Simulation summary

r²SCAN run on HfZr2O3 in P-62m finished: formation energy = -2.9 eV/atom
r²SCAN run on Ga24Zn7O4N26 in Imm2 finished: bulk modulus = 93 GPa
GGA-PBEsol run on AuYH2 in P4/nmm finished: shear modulus = 41 GPa, Young's modulus = 109 GPa
HSE run on Cd3Te2S in Cmc21 finished: complexity factor of the holes in HSE06 = 1.1, hole mass in HSE06, in the lightest direction = 0.80 mₑ, hole mass in HSE06, in the heaviest direction = 1.18 mₑ, least vertical distance from the holes' band to the next, near its edge, in HSE06 = 0.02 eV, assured complexity factor of the holes in HSE06 = 1.1, assured density-of-states mass of the holes in HSE06 = 1.01 mₑ
r²SCAN run on Ba4PbBi2SnO12 in R-3 finished: least plasma energy over polarisations = 2.57 eV, ratio of the second-greatest to the greatest of the three principal plasma energies = 1, share of sunlight that a flat surface absorbs = 73 %, transmittance of daylight through a film 200 nm thick = 6 %, plasmonic quality −ε1/ε2 at 555 nm = 0.00, reflectance at 555 nm = 13 %
HSE run on W3MoTe8 in P63/mmc finished: calculated band gap = 1.2 eV
r2SCAN, from the optical spectrum run on Bi6Ba5O18 in P321 finished: plasma energy of the free electrons = 3.62 eV
r2SCAN with independent particles and HSE06's gap, at 589 nm run on KHI2 in P21/c, gap: HSE06, wavelength: 589, thickness: 500 finished: refractive index at 589 nm, if that lies below the direct gap = 1.85, birefringence at 589 nm, if that lies below the direct gap = 0.375